Computed values

crystal & case & theory & remark & shortest Zn-N distance from the solute [Å] & shortest Zn-Cu distance from the solute [Å] & Bader charge of the Zn solute [e] & Voronoi volume of the Zn solute [Å³] \\
\hline
Zn at the coincidence interface of Cu(111) with N-terminated wurtzite AlN(000-1) & most stable site, one solute atom per 0.72 nm², matched at 13:9 surface cells, rotated by 13.9°, AlN strained by -2.2% and -2.2% & r2SCAN meta-GGA & an idealized interface, with no sites tried inside the AlN & 1.91 & 2.40 & 0.59 & 14.6 \\